{"compound": "Mo3ReS7Te", "space_group": "Pm", "system": "neutral S vacancy (site 2 of 7), 24-atom cell", "method": "r2SCAN+rVV10", "average outward displacement of the defect's nearest neighbors [Å]": -0.028, "max. displacement of host atoms [Å]": 0.054}
{"compound": "lanthanum indate (LaInO3)", "space_group": "P2_1/m", "system": "neutral lanthanum-site vacancy, periodic cell with 30 atoms", "method": "DFT (r2SCAN)", "average outward displacement of the defect's nearest neighbors [Å]": 0.345, "max. displacement of host atoms [Å]": 0.728}
{"compound": "HfMn8Al3", "space_group": "P3m1", "system": "neutral Al vacancy (next to 4 Al and 12 Mn), 36-atom cell", "method": "DFT (r2SCAN)", "remark": "doubtful", "average outward displacement of the defect's nearest neighbors [Å]": 0.037, "max. displacement of host atoms [Å]": 0.069}
{"compound": "CaNi2SiAs", "space_group": "I4mm", "system": "neutral nickel-site vacancy, periodic cell with 25 atoms", "method": "DFT (r2SCAN)", "average outward displacement of the defect's nearest neighbors [Å]": -0.030, "max. displacement of host atoms [Å]": 0.068}
{"compound": "Ca3Pd2As4", "space_group": "C2/m", "system": "neutral arsenic-site vacancy (next to 2 As and 1 Pd), periodic cell with 36 atoms", "method": "DFT (r2SCAN)", "average outward displacement of the defect's nearest neighbors [Å]": -0.013, "max. displacement of host atoms [Å]": 0.191}
{"compound": "NbTi5Si6", "space_group": "Immm", "system": "neutral niobium antisite on the titanium site (site 1 of 3), periodic cell with 24 atoms", "method": "DFT (r2SCAN)", "average outward displacement of the defect's nearest neighbors [Å]": 0.030, "max. displacement of host atoms [Å]": 0.163}
{"compound": "MoCoP", "space_group": "Pnma", "system": "neutral molybdenum-site vacancy, periodic cell with 24 atoms", "method": "DFT (r2SCAN)", "average outward displacement of the defect's nearest neighbors [Å]": -0.018, "max. displacement of host atoms [Å]": 0.158}
{"compound": "Ti3Al7", "space_group": "P-1", "system": "neutral aluminum-site vacancy (site 1 of 4), periodic cell with 30 atoms", "method": "DFT (r2SCAN)", "average outward displacement of the defect's nearest neighbors [Å]": -0.021, "max. displacement of host atoms [Å]": 0.074}
{"compound": "Hf4CuS8", "space_group": "I-4m2", "system": "neutral S vacancy (3-fold site), 26-atom cell", "method": "DFT (r2SCAN)", "remark": "doubtful: the cell's symmetry or starting geometry may have kept it from a lower structure", "average outward displacement of the defect's nearest neighbors [Å]": 0.331, "max. displacement of host atoms [Å]": 0.355}
{"compound": "BaOs4Sb12 skutterudite", "system": "neutral antimony antisite on the osmium site, periodic cell with 34 atoms", "method": "DFT (r2SCAN)", "average outward displacement of the defect's nearest neighbors [Å]": 0.265, "max. displacement of host atoms [Å]": 0.276}
{"compound": "TiSi4C5", "space_group": "Imm2", "system": "neutral silicon antisite on the titanium site, periodic cell with 50 atoms", "method": "hybrid DFT (HSE06)", "average outward displacement of the defect's nearest neighbors [Å]": -0.105, "max. displacement of host atoms [Å]": 0.122}
{"compound": "LaRh2PtB", "space_group": "P4/mmm", "system": "neutral B vacancy, 30-atom cell", "method": "DFT (r2SCAN)", "average outward displacement of the defect's nearest neighbors [Å]": -0.045, "max. displacement of host atoms [Å]": 0.167}